First-principles data

PBEsol on HSE06 geometries predicts that W_Hf in monoclinic HfO2 in P21/c (charge -2, spin 1, about C1 symmetry, nucleus: Hf with 7 O at 2.04 to 2.32 Å, 2.87 Å from the atom with the most spin) (remark: hardly checked against measurements for such a metal; this charge is never the stable one; the isotropic part lacks core polarization) has an A_iso(¹⁷⁷Hf) of -11.9 MHz and a dipolar ¹⁷⁷Hf hyperfine coupling constant T (A∥ = a_iso + 2T) of -0.66 MHz.